First-principles data

formula, symmetry, functional, result, experiment
MoTaO4, #12, r²SCAN, volume 11.6 Å³/atom, -
OsLiO4, #12, r2SCAN+rVV10, volume 10.6 Å³/atom, -
Al2Co15Ce2, #166, r²SCAN, density 8.19 g/cm³; energy above competing phases 44 meV/atom; cohesive energy 4.64 eV/atom; states at Fermi level 0.74 per eV per atom, -
Eu2PI2, P-3m1, GGA-PBE, volume 37.7 Å³/atom, -
Li7Ti2Ag6, I4/mmm, GGA-PBEsol, net moment 0.00 μB/atom, -
TiSrNF3, #36, r2SCAN+rVV10, energy of formation -3.16 eV/atom, -
Cu3RbS2, #164, GGA-PBE, computed band gap 1.62 eV, -
LiMnVO5, P-6, r2SCAN+U, largest atomic moment 2.55 μB; magnetisation 0.00 T; lead of parallel spins over the best other order -47.5 meV per magnetic atom, -
Dy2CoRuO6, P21/c, r²SCAN, volume 11.3 Å³/atom, -
rutile-type manganous fluoride, -, HSE06+D3, computed band gap 4.82 eV, band gap 9.0 eV (rutile)
W2SrP2, #139, GGA-PBE, density 8.60 g/cm³; cohesive energy 5.53 eV/atom; states at Fermi level 0.53 per eV per atom, -
BeCO3 (beryllium carbonate), #167, HSE, volume 7.1 Å³/atom, -
YMnCo, I41md, r²SCAN, net moment 0.00 μB/atom, -
HfLi2TeO6, #146, DD-r2SCANH with spin-orbit coupling, excess of the least direct gap over the band gap by DD-r2SCANH 0.38 eV, -
GdMg8Rh, P4/m, r²SCAN, computed band gap 0.00 eV, -
Rb2MoO4, C2/m, r2SCAN+rVV10, shear modulus 10 GPa; Young's modulus 28 GPa, -